DFT results

1. BaBr4H2Sr [P1, No. 1], P1-ordered, unlike-pair fraction 50%: r2SCAN density 3.966 g/cm³, mean distance to the nearest neighbour 2.450 Å, lattice constant a 7.739 Å, lattice constant b 8.476 Å, lattice constant c 11.51 Å
2. YAg2Ga2 [I4/mmm], at 2.5 GPa: vdW-DF density of states within about 0.2 eV of the Fermi level 0.521 states/eV per atom
3. phi-AgIn2 [I4/mcm]: optB88-vdW calculated band gap 0.00 eV [experiment: band gap 0 eV (C16, a metal, no gap)]
4. Ag3InSe2 [R32, No. 155]: r2SCAN-L (remark: doubtful: it includes the strain energy of another functional's geometry) formation energy -0.09 eV/atom
5. MoRu5Si4 [P4/mmm, No. 123]: HSE06 (remark: without LO-TO splitting) highest zone-center phonon 480 cm-1
6. Hg2Mn2SeTe3 [Cm, No. 8]: MACE-MPA-0 (machine-learned potential) (remark: without LO-TO splitting) highest zone-center phonon 198 cm-1
7. C2Mg [P4_2/mnm, No. 136], biaxially strained by -0.75% in the (110) plane: HSE06 calculated band gap 3.73 eV
8. TaTi [P4/nmm, No. 129]: SevenNet-l3i5 (machine-learned potential) volume 17.7 Å³/atom